Simulation summary

| Crystal | Space group | Case | Theory | Remark | Formation energy [eV atom⁻¹] | observed |
|---|---|---|---|---|---|---|
| CuSeS | Pca2_1, no. 29 | - | DFT-PBE | - | -0.08 | - |
| HfMoN2 | P-6m2 | - | DFT-PBEsol | - | -1.12 | - |
| CaTiO3 | R-3 | - | DFT (LDA) | doubtful: it includes the strain energy of another functional's geometry | -3.46 | CaTiO3 (Pnma): formation enthalpy = -1660.6 kJ/mol, or -3.4422 eV/atom (298 K) |
| ordered Sn0.5Ge0.5Bi2Te4 | Cm, no. 8 | nanosheet, 1 layer thick | PET-OMat-S+D3(BJ) (machine-learned potential) | - | -0.14 | - |
| ordered Cs0.5Rb0.5NiCl3 | P-6m2, no. 187 | - | DFT-PBEsol | - | -1.24 | - |
| ordered Cd0.25Zn0.75O | Pm, no. 6 | - | DFT-PBE | doubtful: it includes the strain energy of another functional's geometry | -1.28 | - |
| ZrPtSiGe | Pmn2_1, no. 31 | - | optB88-vdW | doubtful: it includes the strain energy of another functional's geometry | -0.59 | - |
| TiSnSi2O8 | P3m1, no. 156 | - | DFT-PBEsol | - | -2.50 | - |
| NaAgPdH4 | I-4m2 | - | DFT-PBEsol | - | -0.07 | - |
| cubic double perovskite caesium silver indium bromide | - | - | PET-OMat-S+D3(BJ) (machine-learned potential) | - | -1.42 | - |
| Sr2CuO3 (distrontium copper trioxide) | Immm, no. 71 | - | DFT-PBE | - | -2.10 | - |
| ordered Ta0.5Nb0.5B | Amm2, no. 38 | - | DFT-PBEsol | - | -0.86 | - |
| Sn3PbO4 | - | sheet | DFT-PBEsol | - | -1.22 | - |
| Hf3Se5S | P31m, no. 157 | nanosheet, 1 layer thick | r²SCAN+D3(BJ) | - | -1.54 | - |
| ordered Rb0.5K0.5Sn4P3O12 | R3, no. 146 | - | revPBE+D3(BJ) | doubtful: it includes the strain energy of another functional's geometry | -1.82 | - |
| Na4TiSnO6 | C2, no. 5 | - | r²SCAN+D3(BJ) | doubtful: it includes the strain energy of another functional's geometry | -2.33 | - |
| YAl3O6 | R3, no. 146 | - | DFT (LDA) | - | -3.48 | - |
| YSc2In2N5 | Imm2, no. 44 | - | DFT-PBE | - | -0.95 | - |
| Pt2HgTe3 | P-3m1, no. 164 | - | PW91 | - | -0.26 | - |
| TiSnS4 | P2/m | - | PBE+D3(BJ) | - | -0.91 | - |
| 3R-tungsten(IV) sulfide | R3m, no. 160 | - | DFT-r2SCAN | doubtful: it includes the strain energy of another functional's geometry | -0.89 | WS2 (hexagonal, P63/mmc): formation enthalpy = -259.4 kJ/mol (298 K) |
| GaAlBi2 | P3m1 | - | DFT-PBEsol | - | 0.07 | - |
| Zr3Ti3NiAl2 | Amm2, no. 38 | - | SCAN | doubtful: it includes the strain energy of another functional's geometry | -0.31 | - |
| LiMg2Ag3 | P-3m1, no. 164 | - | MACE-MPA-0 (machine-learned potential) | - | -0.25 | - |
| ordered Al0.6Ga0.4As0.2Sb0.8 | Cm, no. 8 | - | DFT-PBE | doubtful: it includes the strain energy of another functional's geometry | -0.21 | - |
| Cs2PtH6 | Fm-3m | - | PET-OMat-S (machine-learned potential) | - | -0.42 | - |
| Mo3TlSe3 | P63/m | - | DFT-PBEsol | - | -0.48 | - |
| Ag3In2BiO6 | C2/m, no. 12 | - | MACE-MPA-0+D3(BJ) (machine-learned potential) | - | -1.10 | - |
| ordered ZnS0.4Se0.4Te0.2 | I-4m2, no. 119 | - | SevenNet-l3i5+D3(BJ) (machine-learned potential) | - | -0.68 | - |
| InAl2GaAs2Sb2 | Pm | - | DFT-PBEsol | - | -0.19 | - |
| WSSe | Cm, no. 8 | nanosheet, 1 layer thick | MACE-MPA-0+D3(BJ) (machine-learned potential) | - | -0.66 | - |
| BiSb3S3Te3 | Cm, no. 8 | nanosheet, 1 layer thick | PET-OMat-S+D3(BJ) (machine-learned potential) | - | -0.17 | - |